Simulation summary

We ran r²SCAN+rVV10 and r²SCAN on Ag$_3$TaTe$_2$Se$_2$ (space group Cmm2) (remark: signs depend on the cell's orientation) and found that its piezoelectric matrix element d$_{15}$ (strain-charge form) is -14.2 pC/N, its piezoelectric matrix element d$_{24}$ (strain-charge form) is 12.2 pC/N, its piezoelectric matrix element d$_{31}$ (strain-charge form) is -2.8 pC/N, its piezoelectric matrix element d$_{32}$ (strain-charge form) is 3.4 pC/N and its piezoelectric matrix element d$_{33}$ (strain-charge form) is 0.6 pC/N.
We ran r²SCAN+rVV10 and r²SCAN on ZnInAlSe$_4$ (space group I-4) (remark: signs depend on the cell's orientation) and found that its piezoelectric matrix element d$_{14}$ (strain-charge form) is 5.2 pC/N, its piezoelectric matrix element d$_{15}$ (strain-charge form) is 0.1 pC/N, its piezoelectric matrix element d$_{31}$ (strain-charge form) is -0.3 pC/N and its piezoelectric matrix element d$_{36}$ (strain-charge form) is 5.0 pC/N.
When suolunite (Ca$_2$Si$_2$O$_5$(OH)$_2$·H$_2$O) (space group Fdd2) is calculated with r2SCAN (remark: signs depend on the cell's orientation), the piezoelectric matrix element d$_{15}$ (strain-charge form) is -2.5 pC/N, the piezoelectric matrix element d$_{24}$ (strain-charge form) is -2.3 pC/N, the piezoelectric matrix element d$_{31}$ (strain-charge form) is -0.2 pC/N, the piezoelectric matrix element d$_{32}$ (strain-charge form) is 0.5 pC/N and the piezoelectric matrix element d$_{33}$ (strain-charge form) is -6.4 pC/N.
We ran r2SCAN on MgSnO3 (space group R3c) (remark: signs depend on the cell's orientation) and found that its piezoelectric matrix element d$_{15}$ (strain-charge form) is 0.7 pC/N, its piezoelectric matrix element d$_{22}$ (strain-charge form) is 0.5 pC/N, its piezoelectric matrix element d$_{31}$ (strain-charge form) is -0.5 pC/N and its piezoelectric matrix element d$_{33}$ (strain-charge form) is -1.1 pC/N.
We ran r²SCAN+U and HSE06 on LuFe$_2$O$_4$ (space group Pm) (remark: signs depend on the cell's orientation) and found that its piezoelectric matrix element d$_{11}$ (strain-charge form) is -24.2 pC/N, its piezoelectric matrix element d$_{12}$ (strain-charge form) is 20.5 pC/N, its piezoelectric matrix element d$_{13}$ (strain-charge form) is -8.5 pC/N, its piezoelectric matrix element d$_{15}$ (strain-charge form) is -4.9 pC/N, its piezoelectric matrix element d$_{24}$ (strain-charge form) is 0.2 pC/N and its piezoelectric matrix element d$_{26}$ (strain-charge form) is 9.3 pC/N.
When BaRhTeO$_6$ (space group P312) is calculated with r²SCAN and HSE06 (remark: signs depend on the cell's orientation), the piezoelectric matrix element d$_{14}$ (strain-charge form) is -3.6 pC/N and the piezoelectric matrix element d$_{22}$ (strain-charge form) is -2.8 pC/N.
We ran r2SCAN on cubic BAs (space group F-43m) (remark: signs depend on the cell's orientation) and found that its piezoelectric matrix element d$_{14}$ (strain-charge form) is -1.2 pC/N.
When Rb$_2$S$_2$ (space group P-62m) is calculated with r²SCAN+rVV10 and r²SCAN (remark: signs depend on the cell's orientation), the piezoelectric matrix element d$_{11}$ (strain-charge form) is -3.2 pC/N.
When ordered W$_{0.25}$Mo$_{0.75}$TeSe (space group P3m1) is calculated with r²SCAN+rVV10 and r²SCAN (remark: signs depend on the cell's orientation), the piezoelectric matrix element d$_{15}$ (strain-charge form) is -0.1 pC/N, the piezoelectric matrix element d$_{22}$ (strain-charge form) is 0.3 pC/N, the piezoelectric matrix element d$_{31}$ (strain-charge form) is 0.0 pC/N and the piezoelectric matrix element d$_{33}$ (strain-charge form) is -0.2 pC/N.
When Y$_2$AgAuO$_4$ (space group P-6m2) is calculated with r2SCAN (remark: signs depend on the cell's orientation), the piezoelectric matrix element d$_{22}$ (strain-charge form) is 0.6 pC/N.
We ran r²SCAN+U and HSE06 on Mg2InMoO6 (space group P1) (remark: signs depend on the cell's orientation) and found that its piezoelectric matrix element d$_{31}$ (strain-charge form) is 0.5 pC/N, its piezoelectric matrix element d$_{32}$ (strain-charge form) is 0.5 pC/N, its piezoelectric matrix element d$_{33}$ (strain-charge form) is -0.7 pC/N, its piezoelectric matrix element d$_{34}$ (strain-charge form) is 1.3 pC/N, its piezoelectric matrix element d$_{35}$ (strain-charge form) is 7.7 pC/N and its piezoelectric matrix element d$_{36}$ (strain-charge form) is -4.4 pC/N.
We ran r2SCAN on Ca$_3$Al$_3$SbSi$_2$O$_{14}$ (space group P321) (remark: signs depend on the cell's orientation) and found that its piezoelectric matrix element d$_{11}$ (strain-charge form) is -4.3 pC/N and its piezoelectric matrix element d$_{14}$ (strain-charge form) is 7.6 pC/N.
When Ba$_3$Zn$_3$(TeO$_6$)(PO$_4$)$_2$ (space group P321) is calculated with r2SCAN (remark: signs depend on the cell's orientation), the piezoelectric matrix element d$_{11}$ (strain-charge form) is -7.4 pC/N and the piezoelectric matrix element d$_{14}$ (strain-charge form) is 0.9 pC/N.
When KLaGeSe$_4$ (space group P2$_1$) is calculated with r²SCAN+rVV10 and r²SCAN (remark: signs depend on the cell's orientation), the piezoelectric matrix element d$_{14}$ (strain-charge form) is 0.6 pC/N, the piezoelectric matrix element d$_{16}$ (strain-charge form) is -1.1 pC/N, the piezoelectric matrix element d$_{21}$ (strain-charge form) is 0.9 pC/N, the piezoelectric matrix element d$_{22}$ (strain-charge form) is 12.2 pC/N, the piezoelectric matrix element d$_{23}$ (strain-charge form) is -6.1 pC/N and the piezoelectric matrix element d$_{25}$ (strain-charge form) is 0.6 pC/N.
When ordered Hf$_{0.25}$Zr$_{0.75}$O$_2$ (space group P1) is calculated with r2SCAN (remark: signs depend on the cell's orientation), the piezoelectric matrix element d$_{11}$ (strain-charge form) is -0.2 pC/N, the piezoelectric matrix element d$_{12}$ (strain-charge form) is -0.2 pC/N, the piezoelectric matrix element d$_{13}$ (strain-charge form) is 0.3 pC/N, the piezoelectric matrix element d$_{14}$ (strain-charge form) is 0.1 pC/N, the piezoelectric matrix element d$_{15}$ (strain-charge form) is -0.1 pC/N and the piezoelectric matrix element d$_{16}$ (strain-charge form) is -8.0 pC/N.
When gamma-Ag$_3$SI is calculated with r2SCAN (remark: signs depend on the cell's orientation), the piezoelectric matrix element d$_{11}$ (strain-charge form) is -5.8 pC/N, the piezoelectric matrix element d$_{14}$ (strain-charge form) is 14.7 pC/N, the piezoelectric matrix element d$_{15}$ (strain-charge form) is -15.6 pC/N, the piezoelectric matrix element d$_{22}$ (strain-charge form) is 5.2 pC/N, the piezoelectric matrix element d$_{31}$ (strain-charge form) is -1.5 pC/N and the piezoelectric matrix element d$_{33}$ (strain-charge form) is 7.1 pC/N.
When bromellite (BeO) is calculated with r2SCAN (remark: signs depend on the cell's orientation), the piezoelectric matrix element d$_{15}$ (strain-charge form) is -0.3 pC/N, the piezoelectric matrix element d$_{31}$ (strain-charge form) is -0.4 pC/N and the piezoelectric matrix element d$_{33}$ (strain-charge form) is 0.6 pC/N. Experiment gives it a piezoelectric coefficient d31 of -0.12 pC/N (hexagonal, single crystal, 298 K) and a piezoelectric coefficient d33 of 0.24 pC/N (hexagonal 6mm, single crystal).
We ran r2SCAN on ordered Sr$_{0.25}$Ca$_{0.75}$HfO$_3$ (space group Pm) (remark: signs depend on the cell's orientation) and found that its piezoelectric matrix element d$_{31}$ (strain-charge form) is 0.0 pC/N, its piezoelectric matrix element d$_{32}$ (strain-charge form) is 0.2 pC/N, its piezoelectric matrix element d$_{33}$ (strain-charge form) is 0.1 pC/N and its piezoelectric matrix element d$_{35}$ (strain-charge form) is -1.7 pC/N.
When La2Ag2O2TeSe (space group P4mm) is calculated with r2SCAN (remark: signs depend on the cell's orientation), the piezoelectric matrix element d$_{15}$ (strain-charge form) is 2.6 pC/N, the piezoelectric matrix element d$_{31}$ (strain-charge form) is -0.4 pC/N and the piezoelectric matrix element d$_{33}$ (strain-charge form) is 1.6 pC/N.
When ordered ZnTe$_{0.25}$Se$_{0.75}$ (space group P-43m) is calculated with r²SCAN+rVV10 and r²SCAN (remark: signs depend on the cell's orientation), the piezoelectric matrix element d$_{14}$ (strain-charge form) is -0.2 pC/N.
When Rb$_2$Li$_5$B$_7$O$_{14}$ (space group Ama2) is calculated with r2SCAN (remark: signs depend on the cell's orientation), the piezoelectric matrix element d$_{15}$ (strain-charge form) is -2.6 pC/N, the piezoelectric matrix element d$_{24}$ (strain-charge form) is -0.2 pC/N, the piezoelectric matrix element d$_{31}$ (strain-charge form) is -1.7 pC/N, the piezoelectric matrix element d$_{32}$ (strain-charge form) is -1.1 pC/N and the piezoelectric matrix element d$_{33}$ (strain-charge form) is 3.1 pC/N.
When La3Ga3Al2SnO14 (space group P321) is calculated with r2SCAN (remark: signs depend on the cell's orientation), the piezoelectric matrix element d$_{11}$ (strain-charge form) is -3.7 pC/N and the piezoelectric matrix element d$_{14}$ (strain-charge form) is 2.9 pC/N.
When BaPdTe (space group I4$_1$md) is calculated with r²SCAN+rVV10 and r²SCAN (remark: signs depend on the cell's orientation), the piezoelectric matrix element d$_{15}$ (strain-charge form) is 11.7 pC/N, the piezoelectric matrix element d$_{31}$ (strain-charge form) is 3.5 pC/N and the piezoelectric matrix element d$_{33}$ (strain-charge form) is -6.3 pC/N.
When Mg2InWO6 (space group P1) is calculated with r²SCAN+U and HSE06 (remark: signs depend on the cell's orientation), the piezoelectric matrix element d$_{31}$ (strain-charge form) is 0.2 pC/N, the piezoelectric matrix element d$_{32}$ (strain-charge form) is -0.2 pC/N, the piezoelectric matrix element d$_{33}$ (strain-charge form) is -1.3 pC/N, the piezoelectric matrix element d$_{34}$ (strain-charge form) is 0.5 pC/N, the piezoelectric matrix element d$_{35}$ (strain-charge form) is 6.1 pC/N and the piezoelectric matrix element d$_{36}$ (strain-charge form) is -3.8 pC/N.